Q: What does r²SCAN + transition-state theory give for hydrogen interstitial defect in amorphous In-Ga-Sn oxide of metal composition In:Ga:Sn = 4:1:1 (site average) (remark: a learned potential made the glass; not checked against measurements; in r2SCAN it would probably ionise first at most sites)?
A: The log10 of the lowest-barrier hop's rate per second (charge -1, H moves among the metals, at 100 °C) is 3.0, the log10 of the lowest-barrier hop's rate per second (charge -1, H moves among the metals, at 250 °C) is 5.9 and the log10 of the lowest-barrier hop's rate per second (charge -1, H moves among the metals, at 400 °C) is 7.5.

Q: What does r²SCAN molecular dynamics give for the recoil ejection of RuO from the surface of clean Ru(10-10) + 13.1 O/nm² (RuO kicked as a unit along the outward surface normal, shared ligands included, bound by 8 Ru-Ru, 2 Ru-O and 2 O-Ru bonds, Ru 1.59 Å below the topmost atom, 0.92 nm² supercell, T = 0 K, one 10.74 eV recoil trajectory)?
A: The rise of the RuO (at 146.07 fs) is 3.51 Å and the rise of the RuO (at 200.06 fs) is 4.00 Å.